Calculated properties

Q: What does r2SCAN give for one impact of a neutral 25 eV Ne atom on siloxane-terminated bare α-quartz SiO$_2$(0001) (incident along the normal, aimed at a point 0.1 Å from the highest Si atom, on a line that passes 1.57 Å from O at the top and 1.51 Å from O 0.1 Å below the top, slab at 0 K, at the moment of the greatest force on the projectile) (remark: not checked against measurements; one trajectory, not a mean)?
A: The PE vs. resting slab + distant projectile is 18.28 eV.

Q: What does r2SCAN give for one impact of a neutral 8 eV He atom on bare W(100) (incident along the normal, on a line that passes 1.87 Å from W at the top and 0.60 Å from W 1.5 Å below the top, slab at 0 K, at the moment of the greatest force on the projectile) (remark: not checked against measurements; one trajectory, not a mean)?
A: The PE vs. resting slab + distant projectile is 6.69 eV.